Relaxed structures from a DFT study of a neutral O atom on As's site in clean AlAs(110)

They can include metastable forms and reference structures, such as a clean host or a free molecule. Learned potentials proposed many of the starting structures, and made any amorphous part.

A slab (Al54As53H12O, net moment 1 μB), relaxed in r2SCAN+rVV10 with the first 24 atoms held:
120
Lattice="12.0183 0 0 0 11.331 0 0 0 30" pbc="T T F"
H 0 0.912 6
H 4.006 0.912 6
H 8.012 0.912 6
H 2.003 3.366 6.041
H 6.009 3.366 6.041
H 10.015 3.366 6.041
H 0 6.578 6
H 4.006 6.578 6
H 8.012 6.578 6
H 2.003 9.031 6.041
H 6.009 9.031 6.041
H 10.015 9.031 6.041
Al 0 0 7.29
Al 4.006 0 7.29
Al 8.012 0 7.29
As 2.003 4.249 7.29
As 6.009 4.249 7.29
As 10.015 4.249 7.29
Al 0 5.665 7.29
Al 4.006 5.665 7.29
Al 8.012 5.665 7.29
As 2.003 9.915 7.29
As 6.009 9.915 7.29
As 10.015 9.915 7.29
As -0.001 1.339 9.325
As 4.007 1.34 9.324
As 8.012 1.339 9.326
Al 2.003 2.751 9.252
Al 6.01 2.753 9.257
Al 10.015 2.753 9.257
As -0.001 7.007 9.323
As 4.007 7.007 9.323
As 8.012 7.005 9.326
Al 2.003 8.419 9.256
Al 6.01 8.42 9.258
Al 10.014 8.42 9.258
As 2.003 4.17 11.262
As 6.01 4.168 11.274
As 10.015 4.168 11.274
Al 4.007 5.584 11.306
Al 8.012 5.584 11.312
Al 12.017 5.584 11.306
As 2.003 9.835 11.272
As 6.011 9.833 11.277
As 10.014 9.833 11.277
Al 4.008 11.249 11.31
Al 12.017 11.249 11.31
Al 8.012 11.25 11.314
As 4.008 1.34 13.302
As 8.012 1.34 13.309
As 12.016 1.34 13.302
Al 2.003 2.753 13.268
Al 6.011 2.758 13.289
Al 10.013 2.758 13.289
As 4.008 7.004 13.3
As 8.012 7.002 13.309
As 12.017 7.003 13.3
Al 2.003 8.418 13.282
Al 6.011 8.419 13.29
Al 10.013 8.419 13.29
As 2.003 4.172 15.267
As 6.015 4.168 15.303
As 10.01 4.168 15.303
Al 4.011 5.585 15.296
Al 8.012 5.594 15.316
Al 12.013 5.586 15.296
As 2.003 9.838 15.286
As 6.014 9.832 15.301
As 10.011 9.832 15.302
Al 4.012 11.245 15.294
Al 12.012 11.246 15.294
Al 8.012 11.252 15.307
Al 2.003 2.733 17.249
As 4.017 1.335 17.289
As 8.012 1.319 17.321
As 12.007 1.335 17.29
Al 6.018 2.756 17.317
Al 10.006 2.756 17.317
As 4.009 7.021 17.282
As 8.012 7.018 17.317
As 12.015 7.02 17.283
Al 2.002 8.432 17.299
Al 6.01 8.439 17.329
Al 10.016 8.439 17.329
As 2.002 4.174 19.213
As 6.008 4.158 19.328
As 10.016 4.158 19.329
Al 4.012 5.595 19.265
Al 8.013 5.587 19.307
Al 12.011 5.596 19.268
As 2.003 9.842 19.309
Al 8.013 11.237 19.331
Al 0.002 11.265 19.295
Al 4.003 11.263 19.292
As 5.995 9.801 19.382
As 10.03 9.801 19.383
Al 2.003 2.833 21.25
As 0.022 1.394 21.316
As 3.983 1.391 21.313
As 8.014 1.388 21.324
As 0.057 6.961 21.313
As 3.948 6.968 21.309
Al 5.991 2.806 21.413
Al 10.033 2.812 21.417
As 8.012 6.979 21.351
Al 1.999 8.455 21.356
Al 5.983 8.38 21.452
Al 10.044 8.378 21.453
O 2.015 4.185 22.491
Al 0.009 10.84 22.845
Al 3.996 10.838 22.844
Al 8.013 10.84 22.846
Al 0.427 5.126 22.913
Al 3.605 5.11 22.875
Al 8.016 5.114 22.924
As 5.826 4.024 23.526
As 10.201 4.029 23.528
As 2.002 9.664 23.511
As 6 9.688 23.536
As 10.024 9.687 23.536

A slab (Al54As53H12O, net moment 1 μB), relaxed in r2SCAN+rVV10 with the first 24 atoms held:
120
Lattice="12.0183 0 0 0 11.331 0 0 0 30" pbc="T T F"
H 0 0.912 6
H 4.006 0.912 6
H 8.012 0.912 6
H 2.003 3.366 6.041
H 6.009 3.366 6.041
H 10.015 3.366 6.041
H 0 6.578 6
H 4.006 6.578 6
H 8.012 6.578 6
H 2.003 9.031 6.041
H 6.009 9.031 6.041
H 10.015 9.031 6.041
Al 0 0 7.29
Al 4.006 0 7.29
Al 8.012 0 7.29
As 2.003 4.249 7.29
As 6.009 4.249 7.29
As 10.015 4.249 7.29
Al 0 5.665 7.29
Al 4.006 5.665 7.29
Al 8.012 5.665 7.29
As 2.003 9.915 7.29
As 6.009 9.915 7.29
As 10.015 9.915 7.29
As 0.001 1.341 9.325
As 4.007 1.34 9.324
As 8.01 1.339 9.326
Al 2.004 2.754 9.257
Al 6.009 2.755 9.257
Al 10.014 2.752 9.256
As -0.001 7.007 9.321
As 4.007 7.003 9.331
As 8.012 7.007 9.323
Al 2.004 8.417 9.252
Al 6.008 8.418 9.258
Al 10.015 8.42 9.257
As 2.003 4.17 11.272
As 6.009 4.17 11.274
As 10.014 4.166 11.271
Al 4.007 5.585 11.324
Al 8.013 5.584 11.306
Al 12.015 5.583 11.303
As 2.005 9.835 11.263
As 6.009 9.829 11.278
As 10.014 9.837 11.272
Al 0.001 11.25 11.31
Al 4.008 11.248 11.308
Al 8.009 11.25 11.312
As 0.001 1.341 13.304
As 4.009 1.338 13.302
As 8.008 1.337 13.308
Al 2.006 2.755 13.281
Al 6.009 2.757 13.286
Al 10.013 2.751 13.284
As 4.006 7.001 13.329
As 8.017 7.001 13.3
As 12.013 7.009 13.29
Al 2.003 8.416 13.267
Al 6.011 8.415 13.291
Al 10.011 8.429 13.286
As 2.002 4.172 15.287
As 6.01 4.176 15.294
As 10.025 4.152 15.299
Al 4.007 5.581 15.336
Al 8.024 5.576 15.291
Al 12.013 5.585 15.278
As 2.002 9.843 15.259
As 6.009 9.825 15.305
As 10.004 9.846 15.297
Al 4.012 11.248 15.297
Al 7.997 11.268 15.32
Al 12.015 11.25 15.3
As 0.028 1.308 17.318
As 4.011 1.342 17.289
As 7.985 1.376 17.308
Al 2.01 2.748 17.284
Al 10.026 2.724 17.308
Al 5.978 2.812 17.333
As 0 7 17.268
As 3.999 7.019 17.349
As 8.03 6.999 17.282
Al 1.999 8.431 17.252
Al 6.026 8.407 17.313
Al 10.026 8.435 17.309
Al 11.982 5.531 19.23
As 1.981 4.118 19.308
As 9.997 4.097 19.329
Al 8.005 5.557 19.255
As 2.082 9.718 19.319
As 6.017 9.871 19.282
As 10.034 9.861 19.309
Al 0.067 11.206 19.32
Al 3.999 11.269 19.29
Al 8.03 11.304 19.323
As 5.913 4.249 19.355
Al 3.86 5.696 19.4
O 3.522 6.631 21.002
As 0.036 6.997 21.18
As 8.127 7.021 21.218
Al 2.259 8.05 21.189
As 4.025 1.336 21.33
As 7.996 1.398 21.337
As 0.052 1.283 21.363
Al 10.038 2.737 21.43
Al 2.01 2.771 21.405
Al 5.98 2.847 21.405
Al 10.088 8.492 21.367
Al 6.602 8.886 21.424
Al 3.815 5.47 22.394
Al 0.179 10.597 22.746
Al 7.999 5.213 22.784
Al 11.951 5.19 22.76
Al 4.138 10.696 22.756
Al 8.152 10.757 22.764
As 5.796 4.386 23.332
As 2.224 9.338 23.293
As 2.034 4.204 23.416
As 9.979 4.029 23.529
As 10.16 9.616 23.543
As 6.115 9.678 23.651

A slab (Al54As53H12O, net moment 1 μB), relaxed in r2SCAN+rVV10 with the first 24 atoms held:
120
Lattice="12.0183 0 0 0 11.331 0 0 0 30" pbc="T T F"
H 0 0.912 6
H 4.006 0.912 6
H 8.012 0.912 6
H 2.003 3.366 6.041
H 6.009 3.366 6.041
H 10.015 3.366 6.041
H 0 6.578 6
H 4.006 6.578 6
H 8.012 6.578 6
H 2.003 9.031 6.041
H 6.009 9.031 6.041
H 10.015 9.031 6.041
Al 0 0 7.29
Al 4.006 0 7.29
Al 8.012 0 7.29
As 2.003 4.249 7.29
As 6.009 4.249 7.29
As 10.015 4.249 7.29
Al 0 5.665 7.29
Al 4.006 5.665 7.29
Al 8.012 5.665 7.29
As 2.003 9.915 7.29
As 6.009 9.915 7.29
As 10.015 9.915 7.29
As 0.002 1.341 9.325
As 4.006 1.343 9.322
As 8.01 1.341 9.325
Al 2.004 2.756 9.259
Al 6.009 2.756 9.259
Al 10.015 2.752 9.256
As -0.001 7.006 9.322
As 4.006 6.999 9.335
As 8.013 7.006 9.322
Al 2.005 8.415 9.253
Al 6.007 8.415 9.253
Al 10.015 8.419 9.256
As 2.002 4.171 11.278
As 6.01 4.171 11.278
As 10.015 4.165 11.272
Al 4.006 5.585 11.334
Al 8.015 5.584 11.306
Al 12.015 5.584 11.306
As 2.005 9.831 11.264
As 6.007 9.831 11.264
As 10.015 9.839 11.269
Al 0.003 11.249 11.31
Al 4.006 11.247 11.301
Al 8.009 11.249 11.31
As 0.004 1.337 13.306
As 4.006 1.34 13.291
As 8.008 1.337 13.306
Al 10.015 2.747 13.282
Al 2.005 2.756 13.289
Al 6.007 2.756 13.289
As 4.006 6.995 13.346
As 8.017 7.008 13.295
As 12.014 7.008 13.295
Al 2.007 8.415 13.272
Al 6.006 8.415 13.272
Al 10.015 8.432 13.283
As 2.002 4.174 15.297
As 6.011 4.174 15.297
As 10.015 4.152 15.294
Al 8.018 5.579 15.283
Al 12.013 5.579 15.283
As 2.009 9.831 15.272
As 6.004 9.831 15.272
As 10.015 9.852 15.295
Al 0.013 11.258 15.31
Al 4.006 11.255 15.284
Al 7.999 11.258 15.31
Al 4.006 5.585 15.372
As 0.031 1.353 17.315
As 4.006 1.379 17.261
As 7.981 1.353 17.315
Al 10.015 2.733 17.306
Al 2.027 2.817 17.34
Al 5.985 2.817 17.339
As 0.004 6.992 17.272
As 8.008 6.992 17.272
Al 2.03 8.396 17.259
Al 5.982 8.396 17.259
Al 10.015 8.4 17.274
As 4.006 6.952 17.422
As 2.033 9.815 19.246
As 5.979 9.815 19.247
Al 4.006 11.277 19.222
As 10.015 4.104 19.333
Al 8.016 5.544 19.251
Al 12.014 5.544 19.251
As 10.015 9.786 19.294
Al 0.002 11.216 19.276
Al 8.01 11.216 19.276
As 2.058 4.225 19.379
As 5.954 4.224 19.379
Al 4.006 5.83 19.691
O 4.006 7.416 20.802
As 0.143 7.026 21.205
As 7.869 7.026 21.205
Al 2.367 8.301 21.158
Al 5.645 8.301 21.158
As 0.001 1.271 21.32
As 8.011 1.271 21.32
As 4.006 1.357 21.268
Al 10.015 8.36 21.325
Al 10.015 2.713 21.408
Al 1.964 2.752 21.383
Al 6.048 2.752 21.384
Al 4.007 4.862 22.571
Al 0.019 5.171 22.746
Al 7.994 5.171 22.747
Al 0.037 10.626 22.732
Al 7.975 10.627 22.732
Al 4.006 10.785 22.76
As 2.098 9.451 23.328
As 5.914 9.451 23.328
As 1.972 3.99 23.527
As 6.041 3.99 23.526
As 10.016 4.058 23.466
As 10.015 9.546 23.469

A slab (Al54As53H12O, net moment 1 μB), relaxed in r2SCAN+rVV10 with the first 24 atoms held:
120
Lattice="12.0183 0 0 0 11.331 0 0 0 30" pbc="T T F"
H 0 0.912 6
H 4.006 0.912 6
H 8.012 0.912 6
H 2.003 3.366 6.041
H 6.009 3.366 6.041
H 10.015 3.366 6.041
H 0 6.578 6
H 4.006 6.578 6
H 8.012 6.578 6
H 2.003 9.031 6.041
H 6.009 9.031 6.041
H 10.015 9.031 6.041
Al 0 0 7.29
Al 4.006 0 7.29
Al 8.012 0 7.29
As 2.003 4.249 7.29
As 6.009 4.249 7.29
As 10.015 4.249 7.29
Al 0 5.665 7.29
Al 4.006 5.665 7.29
Al 8.012 5.665 7.29
As 2.003 9.915 7.29
As 6.009 9.915 7.29
As 10.015 9.915 7.29
As 0.001 1.344 9.324
As 4.005 1.346 9.321
As 8.013 1.34 9.321
Al 2.002 2.761 9.275
Al 6.011 2.755 9.256
Al 10.015 2.754 9.255
As 0.001 6.999 9.328
As 4.003 7.003 9.323
As 8.013 7.009 9.321
Al 2.001 8.416 9.254
Al 6.006 8.417 9.254
Al 10.019 8.418 9.257
As 2.003 4.161 11.318
As 6.012 4.174 11.268
As 10.013 4.166 11.27
Al 0 5.579 11.316
Al 4.002 5.58 11.307
Al 8.017 5.591 11.307
As 2.001 9.834 11.266
As 6.004 9.836 11.266
As 10.022 9.835 11.272
Al 8.012 11.243 11.3
Al 0.004 11.253 11.308
Al 4.001 11.252 11.3
As 0.002 1.344 13.303
As 4.001 1.34 13.293
As 8.002 1.324 13.293
Al 10.007 2.743 13.277
Al 6.008 2.75 13.271
As 0.006 6.997 13.31
As 4.002 7.01 13.289
As 8.023 7.023 13.295
Al 1.998 8.425 13.279
Al 6.006 8.421 13.275
Al 10.035 8.437 13.296
Al 2.002 2.756 13.358
As 6.004 4.168 15.27
As 10.013 4.168 15.269
Al 0.001 5.575 15.307
Al 3.994 5.581 15.27
Al 8.007 5.577 15.269
As 1.996 9.828 15.295
As 5.979 9.802 15.302
As 10.044 9.875 15.299
Al 3.994 11.246 15.276
Al 7.997 11.224 15.285
Al 0.04 11.314 15.331
As 2.009 4.159 15.416
As 4.033 1.345 17.26
As 8.041 1.34 17.25
As 0.101 1.466 17.323
Al 6.041 2.745 17.275
Al 10.034 2.774 17.286
As 3.917 6.883 17.327
As 7.981 7.005 17.251
As 11.975 7.003 17.286
Al 5.937 8.342 17.296
Al 1.976 8.39 17.293
Al 9.98 8.429 17.282
Al 2.157 2.889 17.562
O 2.563 3.783 19.165
Al 3.766 5.248 19.202
Al 4.029 11.22 19.212
Al 7.991 11.248 19.228
Al 11.997 11.253 19.207
As 5.958 4.147 19.282
As 9.914 4.179 19.284
Al 7.932 5.622 19.254
Al 11.881 5.641 19.313
As 1.993 9.828 19.271
As 6.006 9.785 19.26
As 9.991 9.834 19.28
Al 2.103 2.958 20.826
As 0.077 1.482 21.096
As 3.899 6.929 21.108
As 3.988 1.383 21.156
As 8.004 1.358 21.228
Al 6.005 2.767 21.332
Al 10.013 2.778 21.318
As 7.971 7.043 21.275
As 11.933 7.12 21.27
Al 5.915 8.39 21.293
Al 1.969 8.454 21.334
Al 9.944 8.528 21.384
Al 4.031 5.175 22.735
Al 12.004 5.159 22.653
Al 3.94 10.887 22.734
Al 0.029 10.975 22.694
Al 8.016 5.16 22.793
Al 7.95 10.851 22.781
As 2.012 3.933 23.087
As 10.036 4.006 23.446
As 1.958 9.726 23.44
As 5.92 9.673 23.402
As 6.006 4.003 23.467
As 10.026 9.839 23.46

A slab (Al54As53H12O, net moment 1 μB), relaxed in r2SCAN+rVV10 with the first 24 atoms held:
120
Lattice="12.0183 0 0 0 11.331 0 0 0 30" pbc="T T F"
H 0 0.912 6
H 4.006 0.912 6
H 8.012 0.912 6
H 2.003 3.366 6.041
H 6.009 3.366 6.041
H 10.015 3.366 6.041
H 0 6.578 6
H 4.006 6.578 6
H 8.012 6.578 6
H 2.003 9.031 6.041
H 6.009 9.031 6.041
H 10.015 9.031 6.041
Al 0 0 7.29
Al 4.006 0 7.29
Al 8.012 0 7.29
As 2.003 4.249 7.29
As 6.009 4.249 7.29
As 10.015 4.249 7.29
Al 0 5.665 7.29
Al 4.006 5.665 7.29
Al 8.012 5.665 7.29
As 2.003 9.915 7.29
As 6.009 9.915 7.29
As 10.015 9.915 7.29
As -0.001 1.342 9.328
As 4.007 1.342 9.328
As 8.012 1.341 9.323
Al 2.003 2.754 9.262
Al 6.011 2.756 9.258
Al 10.013 2.756 9.258
As 0 7.004 9.32
As 4.006 7.004 9.32
As 8.012 7.006 9.324
Al 2.003 8.417 9.254
Al 6.009 8.418 9.257
Al 10.016 8.418 9.257
As 2.003 4.163 11.287
As 6.015 4.167 11.277
As 10.009 4.167 11.277
Al 4.008 5.578 11.299
Al 8.012 5.597 11.316
Al 12.017 5.578 11.299
As 2.003 9.837 11.266
As 6.009 9.835 11.271
As 10.015 9.835 11.271
Al -0.001 11.248 11.313
Al 4.007 11.248 11.313
Al 8.012 11.248 11.305
As 4.009 1.333 13.313
As 8.012 1.311 13.311
As 12.016 1.333 13.313
Al 2.003 2.736 13.298
Al 6.017 2.741 13.284
Al 10.008 2.741 13.284
As 4.008 7.015 13.275
As 8.012 7.026 13.311
As 12.017 7.015 13.275
Al 2.003 8.429 13.278
Al 6 8.441 13.296
Al 10.025 8.441 13.295
Al 4.011 5.576 15.243
Al 12.014 5.576 15.243
As 6.008 4.144 15.291
As 10.017 4.144 15.291
As 2.003 4.176 15.292
Al 8.012 5.559 15.275
As 2.003 9.844 15.292
As 5.967 9.839 15.328
As 10.057 9.839 15.327
Al 8.012 11.21 15.309
Al 0.038 11.304 15.35
Al 3.968 11.304 15.351
As 8.012 1.3 17.293
Al 6.009 2.713 17.305
Al 10.016 2.714 17.305
As 0.03 6.939 17.258
As 3.976 6.939 17.259
As 8.012 6.96 17.274
Al 2.003 8.392 17.265
Al 5.993 8.361 17.304
Al 10.031 8.361 17.304
As 0.089 1.436 17.368
As 3.917 1.436 17.368
Al 2.003 3.056 17.477
O 2.003 4.449 18.773
Al 0.333 5.36 19.109
Al 3.674 5.36 19.111
Al 8.013 5.479 19.228
As 5.884 4.096 19.305
As 10.141 4.095 19.305
As 2.003 9.744 19.314
As 5.986 9.776 19.294
As 10.039 9.776 19.294
Al 0.036 11.199 19.266
Al 3.971 11.199 19.267
Al 8.012 11.182 19.273
As 0.088 6.822 21.115
As 3.919 6.823 21.115
As 8.012 6.911 21.2
As 4.05 1.228 21.334
As 11.976 1.23 21.333
As 8.012 1.261 21.292
Al 5.961 8.287 21.28
Al 10.064 8.285 21.279
Al 6.02 2.735 21.403
Al 10.004 2.734 21.403
Al 2.004 8.347 21.387
Al 2.004 2.304 22.002
Al 4.044 5.015 22.708
Al 11.978 5.019 22.712
Al 8.012 10.598 22.707
Al 8.011 5.075 22.768
Al 4.032 10.57 22.759
Al 11.994 10.575 22.762
As 6.023 3.945 23.539
As 10 3.944 23.539
As 6.023 9.434 23.458
As 10.004 9.434 23.456
As 2.003 9.527 23.537
As 2.002 4.044 23.598

A slab (Al54As53H12O, net moment 1 μB), relaxed in r2SCAN+rVV10 with the first 24 atoms held:
120
Lattice="12.0183 0 0 0 11.331 0 0 0 30" pbc="T T F"
H 0 0.912 6
H 4.006 0.912 6
H 8.012 0.912 6
H 2.003 3.366 6.041
H 6.009 3.366 6.041
H 10.015 3.366 6.041
H 0 6.578 6
H 4.006 6.578 6
H 8.012 6.578 6
H 2.003 9.031 6.041
H 6.009 9.031 6.041
H 10.015 9.031 6.041
Al 0 0 7.29
Al 4.006 0 7.29
Al 8.012 0 7.29
As 2.003 4.249 7.29
As 6.009 4.249 7.29
As 10.015 4.249 7.29
Al 0 5.665 7.29
Al 4.006 5.665 7.29
Al 8.012 5.665 7.29
As 2.003 9.915 7.29
As 6.009 9.915 7.29
As 10.015 9.915 7.29
As 0.003 1.343 9.322
As 4.006 1.343 9.318
As 8.009 1.343 9.322
Al 10.015 2.75 9.252
Al 2.006 2.755 9.256
Al 6.007 2.755 9.256
As 4.006 6.995 9.35
As 8.016 7.005 9.323
As 12.015 7.005 9.323
Al 2.006 8.413 9.254
Al 6.007 8.413 9.254
Al 10.015 8.426 9.258
As 10.015 4.145 11.275
As 2.004 4.17 11.273
As 6.009 4.17 11.273
Al 8.019 5.574 11.301
Al 12.012 5.574 11.3
As 2.007 9.835 11.262
As 6.006 9.835 11.262
As 10.015 9.855 11.268
Al 0.012 11.261 11.312
Al 4.006 11.254 11.299
Al 8 11.261 11.312
Al 4.006 5.578 11.359
As 0.039 1.335 13.323
As 4.006 1.342 13.292
As 7.973 1.335 13.323
Al 10.015 2.715 13.285
Al 2.034 2.795 13.305
Al 5.979 2.795 13.305
As 0.002 6.999 13.28
As 8.01 6.999 13.28
Al 2.012 8.412 13.26
Al 6.001 8.412 13.26
Al 10.015 8.408 13.254
As 4.006 6.997 13.382
As 10.015 4.158 15.265
As 2.066 4.252 15.312
As 5.947 4.252 15.312
Al 0.002 5.572 15.273
Al 8.01 5.572 15.273
As 2.051 9.751 15.307
As 5.961 9.751 15.307
As 10.015 9.816 15.259
Al 0.031 11.19 15.292
Al 4.006 11.228 15.263
Al 7.981 11.19 15.292
Al 4.006 5.798 15.551
As 0.014 1.327 17.236
As 4.006 1.335 17.238
As 7.998 1.327 17.237
As 0.074 7.013 17.239
O 4.006 7.015 17.16
As 7.938 7.013 17.239
Al 2.27 8.212 17.241
Al 5.742 8.211 17.241
Al 10.015 2.726 17.256
Al 2.006 2.76 17.256
Al 6.006 2.76 17.256
Al 10.015 8.404 17.259
Al 4.006 5.751 18.926
As 10.015 4.141 19.25
As 2.053 4.224 19.21
As 5.959 4.224 19.21
Al -0.001 5.573 19.207
Al 8.013 5.573 19.207
As 2.053 9.725 19.196
As 5.959 9.725 19.196
Al 0.033 11.179 19.175
Al 4.006 11.221 19.21
Al 7.979 11.179 19.175
As 10.015 9.796 19.262
As 4.006 7.019 21.051
As 0.039 1.339 21.157
As 7.973 1.339 21.157
As 4.006 1.351 21.194
As 8.014 7.008 21.219
As 12.016 7.008 21.219
Al 10.015 2.727 21.29
Al 2.029 2.812 21.283
Al 5.984 2.812 21.283
Al 2.012 8.428 21.307
Al 6 8.428 21.307
Al 10.015 8.429 21.338
Al 4.006 5.17 22.627
Al 8.017 5.134 22.743
Al 12.014 5.134 22.743
Al 0.016 10.835 22.734
Al 4.006 10.829 22.746
Al 7.996 10.835 22.734
As 2.028 4.024 23.412
As 5.985 4.024 23.412
As 10.015 3.954 23.422
As 2.009 9.66 23.43
As 6.003 9.66 23.43
As 10.015 9.707 23.439

A slab (Al54As53H12O, net moment 1 μB), relaxed in r2SCAN+rVV10 with the first 24 atoms held:
120
Lattice="12.0183 0 0 0 11.331 0 0 0 30" pbc="T T F"
H 0 0.912 6
H 4.006 0.912 6
H 8.012 0.912 6
H 2.003 3.366 6.041
H 6.009 3.366 6.041
H 10.015 3.366 6.041
H 0 6.578 6
H 4.006 6.578 6
H 8.012 6.578 6
H 2.003 9.031 6.041
H 6.009 9.031 6.041
H 10.015 9.031 6.041
Al 0 0 7.29
Al 4.006 0 7.29
Al 8.012 0 7.29
As 2.003 4.249 7.29
As 6.009 4.249 7.29
As 10.015 4.249 7.29
Al 0 5.665 7.29
Al 4.006 5.665 7.29
Al 8.012 5.665 7.29
As 2.003 9.915 7.29
As 6.009 9.915 7.29
As 10.015 9.915 7.29
Al 2.003 8.414 9.25
Al 6.009 8.414 9.25
As 0 1.341 9.323
As 4.006 1.344 9.318
As 8.012 1.341 9.323
Al 2.003 2.753 9.26
Al 6.009 2.753 9.26
Al 10.015 2.751 9.252
As 4.006 6.998 9.337
As 8.017 7.005 9.325
As 12.014 7.005 9.325
Al 10.015 8.429 9.264
As 10.015 4.145 11.275
As 2.001 4.164 11.281
As 6.011 4.164 11.281
Al 4.006 5.568 11.327
Al 8.018 5.572 11.303
Al 12.013 5.572 11.303
As 2.003 9.841 11.252
As 6.009 9.841 11.252
As 10.015 9.853 11.283
Al 0.011 11.267 11.318
Al 4.006 11.257 11.301
Al 8.001 11.267 11.318
Al 2.006 8.409 13.241
Al 6.006 8.409 13.241
As 0.039 1.345 13.331
As 7.973 1.345 13.331
As 4.006 1.353 13.294
Al 10.015 2.718 13.286
Al 2.04 2.81 13.335
Al 5.973 2.81 13.335
As 0.004 6.981 13.294
As 4.006 7 13.315
As 8.008 6.981 13.294
Al 10.015 8.39 13.263
As 10.015 4.128 15.286
Al 0.004 5.544 15.29
Al 8.008 5.544 15.29
As 2.033 9.774 15.267
As 5.979 9.774 15.267
As 10.015 9.782 15.278
Al 0.014 11.184 15.287
Al 4.006 11.225 15.251
Al 7.998 11.184 15.287
As 2.091 4.262 15.365
As 5.921 4.262 15.365
Al 4.006 5.89 15.507
O 4.006 7.337 16.741
Al 2.347 8.209 17.143
Al 5.666 8.209 17.143
As 0.019 1.276 17.261
As 4.006 1.282 17.266
As 7.993 1.276 17.261
Al 2.016 2.715 17.288
Al 5.996 2.715 17.288
Al 10.015 2.675 17.272
As 0.126 6.974 17.256
As 7.887 6.974 17.256
Al 10.015 8.334 17.269
Al 0.011 5.513 19.226
Al 8.001 5.513 19.226
As 2.087 9.617 19.193
As 5.925 9.617 19.193
Al 0.051 11.077 19.178
Al 7.961 11.077 19.178
Al 4.006 11.154 19.24
As 1.975 4.042 19.339
As 6.037 4.042 19.339
As 10.015 4.088 19.262
As 10.015 9.71 19.281
Al 4.006 5.398 19.375
As 0.011 1.189 21.193
As 8.001 1.19 21.193
As 4.006 1.252 21.249
Al 10.015 2.627 21.285
As 0 6.915 21.253
As 4.006 6.912 21.294
As 8.012 6.915 21.253
Al 2.009 8.333 21.333
Al 6.003 8.333 21.333
Al 1.986 2.648 21.392
Al 6.026 2.649 21.392
Al 10.015 8.334 21.364
Al 0 5.03 22.776
Al 4.006 5.025 22.796
Al 8.012 5.03 22.776
Al 4.006 10.722 22.785
Al 8.024 10.709 22.789
Al 12.006 10.709 22.789
As 10.015 3.843 23.423
As 1.992 3.887 23.506
As 6.02 3.887 23.506
As 10.015 9.55 23.503
As 2.001 9.562 23.46
As 6.011 9.562 23.46

A slab (Al54As53H12O, net moment 1 μB), relaxed in r2SCAN+rVV10 with the first 24 atoms held:
120
Lattice="12.0183 0 0 0 11.331 0 0 0 30" pbc="T T F"
H 0 0.912 6
H 4.006 0.912 6
H 8.012 0.912 6
H 2.003 3.366 6.041
H 6.009 3.366 6.041
H 10.015 3.366 6.041
H 0 6.578 6
H 4.006 6.578 6
H 8.012 6.578 6
H 2.003 9.031 6.041
H 6.009 9.031 6.041
H 10.015 9.031 6.041
Al 0 0 7.29
Al 4.006 0 7.29
Al 8.012 0 7.29
As 2.003 4.249 7.29
As 6.009 4.249 7.29
As 10.015 4.249 7.29
Al 0 5.665 7.29
Al 4.006 5.665 7.29
Al 8.012 5.665 7.29
As 2.003 9.915 7.29
As 6.009 9.915 7.29
As 10.015 9.915 7.29
Al 10.03 2.729 9.24
Al 2.019 2.754 9.248
Al 2.025 8.403 9.238
Al 5.997 8.407 9.248
Al 10.02 8.404 9.236
As 0.033 1.312 9.338
As 4.007 1.333 9.324
As 7.988 1.381 9.308
Al 5.966 2.807 9.29
As 0.007 7.004 9.312
As 8.009 7.007 9.309
As 4.002 6.975 9.411
As 9.987 4.153 11.234
As 6.053 9.847 11.229
As 10.043 9.835 11.227
As 1.99 4.177 11.254
As 5.906 4.28 11.306
Al 7.99 5.582 11.284
Al 11.987 5.555 11.275
As 2.095 9.697 11.318
Al 0.077 11.162 11.3
Al 4.027 11.214 11.289
Al 8.046 11.262 11.262
Al 3.868 5.728 11.576
As 0.009 1.3 13.243
As 4.011 1.337 13.247
As 8.013 1.349 13.243
Al 1.987 2.727 13.227
Al 10.026 2.731 13.23
Al 6.009 2.764 13.225
O 3.434 6.584 13.212
As 0.04 6.982 13.247
As 8.079 7.02 13.245
Al 2.24 8.061 13.22
Al 6.087 8.437 13.229
Al 10.076 8.429 13.229
Al 3.873 5.735 14.85
As 5.907 4.288 15.133
As 2.097 9.698 15.125
As 1.996 4.183 15.192
As 9.991 4.153 15.225
Al 7.995 5.585 15.21
Al 11.99 5.559 15.223
As 10.046 9.832 15.231
As 6.061 9.852 15.22
Al 0.079 11.162 15.187
Al 4.03 11.215 15.208
Al 8.053 11.265 15.227
As 4.005 6.995 17.009
As 0.039 1.311 17.159
As 4.011 1.338 17.179
As 7.99 1.392 17.185
Al 10.038 2.732 17.215
Al 2.021 2.762 17.199
Al 5.968 2.821 17.15
As 0.007 7.004 17.203
As 8.017 7.004 17.203
Al 2.021 8.415 17.206
Al 6.008 8.414 17.194
Al 10.022 8.416 17.231
Al 4.01 5.586 19.049
As 10.032 4.139 19.23
As 2.012 4.157 19.211
As 6.007 4.161 19.2
Al 0.005 5.583 19.183
Al 8.025 5.572 19.175
As 2.01 9.825 19.213
As 6.007 9.818 19.209
As 10.009 9.846 19.223
Al 0.01 11.258 19.172
Al 4.013 11.258 19.175
Al 7.995 11.273 19.162
As 4.01 7.022 21.075
As 0.012 1.36 21.187
As 4.01 1.357 21.188
As 8.008 1.362 21.186
As 0 7.033 21.183
As 8.021 7.023 21.177
Al 2.014 2.789 21.29
Al 6.006 2.789 21.28
Al 10.021 2.775 21.305
Al 2.013 8.444 21.273
Al 6.011 8.44 21.271
Al 10.015 8.46 21.289
Al -0.001 5.184 22.737
Al 4.009 5.197 22.673
Al 8.019 5.18 22.737
Al 0.011 10.834 22.737
Al 4.013 10.83 22.736
Al 8.01 10.835 22.736
As 2.018 4.04 23.406
As 5.999 4.036 23.399
As 10.019 4.017 23.429
As 2.013 9.661 23.411
As 6.011 9.657 23.409
As 10.019 9.684 23.423
